Calculated properties

Ga$_2$AlP$_2$Sb (P3m1, No. 156) / HSE06 / calculated band gap 0.55 eV
L10 NiFe, shear strain of +3.6% between the [001] and [100] directions / HSE06 / calculated band gap 0.00 eV
La$_2$PtCuC (P4/mmm, No. 123) / HSE06 / calculated band gap 0.00 eV
Ba$_2$CuAuO$_4$ (P4/mmm, No. 123) / r2SCAN / calculated band gap 0.00 eV
NaCsSeO$_4$ (I$\bar{4}$, No. 82) / DSH / calculated band gap 9.27 eV
MgTiZnPt (F$\bar{4}$3m, No. 216) / PBEsol / calculated band gap 0.00 eV
Sn$_2$PtS$_3$Se$_3$ (Cm, No. 8), +2% (001) biaxial strain, out-of-plane dimension fixed / DD-r2SCANH / calculated band gap 1.68 eV
hexagonal Na3Sb (P63/mmc) / TPSSh / calculated band gap 1.05 eV; vs experimental value: band gap = 1.1 eV (hexagonal, n-type photocathode)
Na3LiTe2 (P-4m2) / BLYP / calculated band gap 2.23 eV
TaTi$_2$AlB (P4/mmm, No. 123) / HSE06 / calculated band gap 0.00 eV
Mg$_3$ZnO$_4$ (Pm$\bar{3}$m, No. 221), uniaxial ε_[111] = -4.5%, ε$_⊥$ = 0 / LDA / calculated band gap 2.51 eV
half-Heusler LiCaP (F-43m) / r2SCAN / calculated band gap 2.23 eV
RhNiCuAl$_3$ (P4mm, No. 99) / r2SCAN / calculated band gap 0.00 eV
BaVO2 (R-3m) / MS-B86bl (remark: not the ground state) / calculated band gap 0.00 eV
Ga$_4$P$_3$Sb (Amm2, No. 38) / HSE06 / calculated band gap 0.91 eV
VSn$_2$S$_2$Se$_4$ (P3m1, No. 156) / PBEsol / calculated band gap 0.00 eV